MgHg2S3 (#9), uniaxial strain ε = -1.2% along [010]
functional: PBEsol+D3(BJ)
volume: 24 Å^3/atom